Formula, Symmetry, Theory, Result
tetragonal Ca-Cu-Zn-Al compound Ca2CuZn3Al4, P-4m2, r²SCAN, mean atomic volume 18.9 A^3/atom
PtZn4, Im-3m, r²SCAN, total solar absorptance of an opaque surface 43 %; light transmittance τv of a 10 nm layer 10 %; absorptive part ε2 of the interband dielectric function averaged from 800 to 2500 nm 4.4
monoclinic Rb3BS3, P21/c, r2SCAN+rVV10, formation energy from the elements -1.23 eV atom⁻¹
orthorhombic tungsten manganese boride (WMnB2), Amm2, r²SCAN, bulk elastic modulus 277 GPa
orthorhombic Ni-Ru-Ga compound NiRu5Ga6, Immm, r²SCAN, ωp 4.99 eV; root-mean-square Fermi velocity 5.30 ×10⁵ m/s; product of electrical resistivity ρ and carrier mean free path λ 11.4 ×10⁻¹⁶ Ω m²; lowest free-carrier plasma energy 4.61 eV; maximum plasma energy ħω_p 5.46 eV; best-axis ρλ 10.2 ×10⁻¹⁶ Ω m²
monoclinic calcium cobalt niobium oxide (Ca2CoNb2O8), C2/c, r2SCAN+U, mean Bader charge on calcium atoms 1.58 e; mean Bader charge on cobalt atoms 1.47 e; mean Bader charge on niobium atoms 2.80 e; mean Bader charge on oxygen atoms -1.28 e
rhombohedral strontium cadmium rhodium oxide (Sr3CdRhO6), R-3c, r²SCAN, zz component of the Rh electric-field-gradient tensor in its principal axis system -15.6 ×10²¹ V/m²; η of the EFG at Rh 0.22; zz component of the O electric-field-gradient tensor in its principal axis system 7.25 ×10²¹ V/m²; η of the EFG at O 0.77; magnitude of the O quadrupole coupling constant 4.49 MHz; O NQR frequency ν_NQR (highest line) 1.23 MHz
rhombohedral lanthanum yttrium scandium selenide (LaY2ScSe6), R3, r2SCAN+rVV10, mean atoms-in-molecules (AIM) basin volume for La 22.5 Å^3; mean atoms-in-molecules (AIM) basin volume for Y 15.4 Å^3; mean atoms-in-molecules (AIM) basin volume for Sc 11.2 Å^3; mean atoms-in-molecules (AIM) basin volume for Se 36.7 Å^3
triclinic BaMn2(P2O7)2, P-1, HSE, calculated Eg 3.13 eV
hexagonal Y-Au-Sn compound Y5AuSn3, P63/mcm, r²SCAN, site-projected magnetic moment of Sn -0.04 μ_B
GaS2, P-1, r2SCAN+rVV10, bulk elastic modulus 26 GPa
HgBrCl, P21/m, r2SCAN+rVV10, me* (DOS) 0.43 mₑ; Nc at 300 K 7.2e+18 per cm³; gap to the next-higher conduction band 0.52 eV; hole effective mass 1.9 mₑ; mh* (DOS) 2.1 mₑ; NV (300 K) 7.6e+19 per cm³